- Cu4SO3, 2D form: PBEsol E_vac − EF 5.08 eV